rev-vdW-DF2//r²SCAN+rVV10 predicts that OH on the bare p(2×2)-reconstructed Si(100) surface with buckled dimers (non-dissociative adsorption, θ = 0.85 nm⁻²) (remark: the same calculation in r2SCAN+rVV10 missed its lab check) has an adsorption energy (negative if bound) of -4.42 eV.
HSE06-D3//r²SCAN+rVV10 gives acetic acid adsorbed on dried amorphous SiO2, with strained, exposed Si and 1.4 free OH per nm² (coverage 0.69 per nm², intact) (remark: the same calculation in r2SCAN+rVV10 missed its lab check; one small patch, and a learned potential made the glass; the surface is metastable, as it has a lower form; at best metastable, as a reacted form is lower in r2SCAN+rVV10) an adsorption energy (negative if bound) of -1.46 eV.